r2SCAN+rVV10 run on tetragonal (P42/nmc) phase of Hf₀.₅Zr₀.₅O₂ with cation-site La on 12.5% of cation sites and anion-site F on 6.25% of anion sites, 0 GPa, Hf₁₄Zr₁₄La₄O₆₀F₄ quasirandom supercell, single configuration (remark: the tetragonal cell is distorted, and is tetragonal only on average) finished: mean Born charge of lanthanum = 4.21 e, mean Born charge of hafnium = 5.21 e, mean Born charge of zirconium = 5.30 e, mean Born charge of oxygen = -2.63 e, mean Born charge of fluorine = -1.56 e
r2SCAN+rVV10 run on polar orthorhombic (Pca21) Hf0.5Zr0.5O2 with La on 6.25% of the cation sites and H on 3.12% of the anion sites, stress-free, one quasi-random Hf15Zr15La2O62H2 cell finished: mean Born charge of lanthanum = 4.18 e, mean Born charge of hafnium = 5.23 e, mean Born charge of zirconium = 5.29 e, mean Born charge of oxygen = -2.65 e, mean Born charge of hydrogen = -0.95 e